DFT results

Compound, Symmetry, System, Theory, Remark, Result
tungsten carbide, "P6̄m2, hexagonal", "free-standing (0001) slab, 1.28 nm thick,, 9 atomic layers, both faces W-terminated, with 6.8 N atoms/nm² adsorbed in an ordered layer on the top face", RPBE on rescaled r2SCAN geometries, -, density of states at the Fermi level (per atom of the conductor) 0.324 states/(eV atom)
TiN, Fm-3m, "free-standing 0.63 nm diameter [111] nanowire, 24 atoms per repeat, as Ti12N12", PBEsol on rescaled r2SCAN geometries, -, density of states at the Fermi level 0.410 states/(eV atom)
palladium monosilicide, "Pnma, orthorhombic", "free-standing (010) slab, 1.38 nm thick,, 8 atomic layers", r2SCAN, -, density of states at the Fermi level 0.298 states/(eV atom)
tantalum phosphide, "I4₁md, tetragonal", "free-standing (001) slab, 2.85 nm thick,, 20 atomic layers, unlike faces with the top one Ta-terminated", PBEsol + non-self-consistent spin-orbit coupling on rescaled r2SCAN geometries, functionals differ widely on its moments, density of states at the Fermi level 0.303 states/(eV atom)
ruthenium, "P6₃/mmc, hexagonal", "silver atoms randomly occupying ruthenium lattice sites, 6.2 per 100 lattice sites", r2SCAN on PBEsol geometries, -, density of states at the Fermi level 0.80 states/(eV atom)
purple plague, "Fm3̄m, cubic", "unsupported nanowire of diameter 0.96 nm with its axis along [100], made, 24 atoms per repeat, as Al16Au8", RPBE on rescaled r2SCAN geometries, -, density of states at the Fermi level 0.358 states/(eV atom)
NiSi2, Fm-3m, "randomly placed Al atoms on Si sites, 12.1 per 100 lattice sites, or 18% of the Si sites", PBEsol, -, density of states at the Fermi level 0.19 states/(eV atom)
tantalum carbide, "Fm3̄m, cubic", "free-standing (100) slab, 2.9 nm thick,, 13 atomic layers", PBEsol on rescaled r2SCAN geometries, -, density of states at the Fermi level 0.299 states/(eV atom)
ZrN, Fm-3m, "randomly placed F atoms on N sites, 12.0 per 100 lattice sites, or 24% of the N sites", r2SCAN on PBEsol geometries, many defects may have changed form on relaxing, density of states at the Fermi level 0.35 states/(eV atom)
amorphous solid Ru₆₀Ta₁₅N₂₅, -, melt-quenched, LDA on PBEsol geometries, "its elements have begun to separate, so it may depend on the cell's size; a learned potential made the glass", density of states at the Fermi level 0.72 states/(eV atom)
titanium monosilicide, "Pnma, orthorhombic", "unsupported nanowire of diameter 1.02 nm with its axis along [100], made, 36 atoms per repeat, as Ti18Si18", PBEsol on rescaled r2SCAN geometries, functionals differ widely on its moments, density of states at the Fermi level 0.709 states/(eV atom)
nickel monoaluminide, "Pm3̄m, cubic", "rhodium atoms randomly occupying nickel lattice sites, 2.8 per 100 lattice sites, or 6% of the Ni sites", r2SCAN on PBEsol geometries, -, density of states at the Fermi level 0.41 states/(eV atom)
iridium, "Fm3̄m, cubic", "unsupported nanowire of diameter 2.04 nm with its axis along [100], made, 88 atoms per repeat", r2SCAN, -, density of states at the Fermi level 1.08 states/(eV atom)
titanium trialuminide, "I4/mmm, tetragonal", "unsupported nanowire of diameter 0.86 nm with its axis along [110], made, D022 structure, 20 atoms per repeat, as Al15Ti5", RPBE on rescaled r2SCAN geometries, -, density of states at the Fermi level 0.825 states/(eV atom)
Al₃Ir, "P6₃/mmc, hexagonal", "unsupported nanowire of diameter 0.46 nm with its axis along [101̄0], made, 8 atoms per repeat, as Al6Ir2", PBEsol + non-self-consistent spin-orbit coupling on rescaled r2SCAN geometries, "partly reconstructed from the ideal cut; run without spin, though it may be magnetic", density of states at the Fermi level 0.961 states/(eV atom)
titanium disilicide, "Fddd, orthorhombic", "free-standing (001) slab, 2.98 nm thick,, with a the shortest axis and c the longest, 14 atomic layers, with 5.1 H atoms/nm² adsorbed in an ordered layer on the top face", r2SCAN, -, density of states at the Fermi level (per atom of the conductor) 0.386 states/(eV atom)